DFT results

formula	space group	observed	functional	result
RuRhAl4	P4/mmm, #123	-	r²SCAN	density 6.24 g/cm³; energy above competing phases 39 meV/atom; cohesive energy 5.14 eV/atom; states at Fermi level 0.30 per eV per atom
MgZn4InAlO8	Pm	-	r²SCAN	density 5.35 g/cm³; energy above competing phases 20 meV/atom; cohesive energy 4.55 eV/atom
pseudobrookite-type magnesium dititanate	-	density = 3.66 g/cm³ (theoretical full density)	r²SCAN	density 3.66 g/cm³; energy above competing phases -2 meV/atom; cohesive energy 6.44 eV/atom
Rb4Zn6Ga4SnBi8Sb4	I-42m, #121	-	r²SCAN	density 6.66 g/cm³; energy above competing phases 20 meV/atom; cohesive energy 2.25 eV/atom
B2 MgTl	Pm-3m	-	r²SCAN	density 7.93 g/cm³; energy above competing phases 12 meV/atom; cohesive energy 1.93 eV/atom; states at Fermi level 0.34 per eV per atom
yttrium oxytelluride	I4/mmm, #139	-	r²SCAN	density 5.83 g/cm³; energy above competing phases -105 meV/atom; cohesive energy 6.48 eV/atom
NaSrCa2Nb4O12	Pmmn, #59	-	r²SCAN	density 5.07 g/cm³; energy above competing phases 22 meV/atom; cohesive energy 6.35 eV/atom; states at Fermi level 0.24 per eV per atom
rock-salt gallium arsenide	-	GaAs (F-43m): cohesive energy = 3.26 eV per atom; GaAs (zincblende, F-43m): density = 5.316 g/cm³ (300 K)	r²SCAN	density 6.35 g/cm³; energy above competing phases 419 meV/atom; cohesive energy 2.89 eV/atom; states at Fermi level 0.53 per eV per atom
La2CuSiAs	P63/mmc, #194	-	r²SCAN	density 5.97 g/cm³; energy above competing phases 8 meV/atom; cohesive energy 4.99 eV/atom; states at Fermi level 0.30 per eV per atom
Cu2In3Al	R3m	-	r²SCAN	density 7.09 g/cm³; energy above competing phases 54 meV/atom; cohesive energy 3.16 eV/atom; states at Fermi level 0.31 per eV per atom
HfTe	P-3m1, #164	-	r²SCAN+D4	density 10.90 g/cm³; energy above competing phases 209 meV/atom; states at Fermi level 0.46 per eV per atom
Mo4C15O4N3Cl8	Amm2, #38	-	r²SCAN+rVV10	density 3.34 g/cm³; energy above competing phases 99 meV/atom; cohesive energy 5.81 eV/atom; states at Fermi level 0.24 per eV per atom
PmPd4Hg	F-43m, #216	-	r²SCAN	density 11.73 g/cm³; energy above competing phases -31 meV/atom; states at Fermi level 0.41 per eV per atom
V2MnCo2NiSb3	Imm2, #44	-	r²SCAN	density 7.82 g/cm³; energy above competing phases 28 meV/atom; cohesive energy 4.07 eV/atom; states at Fermi level 0.32 per eV per atom
Ni2PdSn4	C2/m	-	r²SCAN	density 8.85 g/cm³; energy above competing phases 5 meV/atom; cohesive energy 4.04 eV/atom; states at Fermi level 0.35 per eV per atom
KLiBa2Ag2Po2Te4	Pmmn, #59	-	r²SCAN+rVV10	density 6.42 g/cm³; energy above competing phases -14 meV/atom; cohesive energy 3.42 eV/atom; states at Fermi level 0.07 per eV per atom
orthorhombic molybdenum ditelluride	-	MoTe2 (P63/mmc): cohesive energy = 4.05 eV per atom (heats of formation); MoTe2 (hexagonal, P63/mmc): density = 7.7 g/cm³ (298 K)	r²SCAN+rVV10	density 7.46 g/cm³; energy above competing phases 15 meV/atom; cohesive energy 3.96 eV/atom; states at Fermi level 0.22 per eV per atom
VRu2Rh8Ir	I4/mmm, #139	-	r²SCAN	density 12.87 g/cm³; energy above competing phases 2 meV/atom; cohesive energy 5.82 eV/atom; states at Fermi level 0.84 per eV per atom
AlTi(BO3)2	P2/c, #13	-	r²SCAN+U	density 3.67 g/cm³; energy above competing phases 16 meV/atom
Tl2Pd2O5	P42/mmc, #131	-	r²SCAN	density 9.11 g/cm³; energy above competing phases 110 meV/atom; cohesive energy 3.57 eV/atom; states at Fermi level 0.24 per eV per atom
InGaTeSe	R3m	-	r²SCAN	density 5.19 g/cm³; energy above competing phases 31 meV/atom; cohesive energy 3.06 eV/atom
delafossite copper gallium oxide	R-3m, #166	density = 6.034 g/cm³ (X-ray)	r²SCAN+U	density 6.28 g/cm³; energy above competing phases -27 meV/atom
LaAl2Si2	P-3m1	-	PBEsol	density 3.89 g/cm³; energy above competing phases 16 meV/atom; states at Fermi level 0.38 per eV per atom
CaMgZn2O4	Pmn21	-	r²SCAN	density 4.14 g/cm³; energy above competing phases 78 meV/atom; cohesive energy 4.55 eV/atom